Computed values

low-density non-crystalline InGaZnO₄ (mass density 5.24 g/cm³), H atom (of a hydroxyl; nearest O at 0.975 and 2.17 Å; its O has Zn at 2.11 Å (which has 4 O), In at 2.28 Å (6 O), In at 2.37 Å (6 O)) at interstitial H (charge +1; as a hydroxyl; nearest metals Zn at 2.5 Å, Zn at 2.5 Å, In at 2.8 Å, In at 2.8 Å and Ga at 2.9 Å) by LAK on r²SCAN geometries (remark: such values missed their lab check, which had only other elements; a learned potential made the glass; includes a lasting rearrangement of the glass) → ²H quadrupole coupling C_Q (eQV_zz/h) 0.271 MHz, electric-field-gradient (EFG) asymmetry η 0.02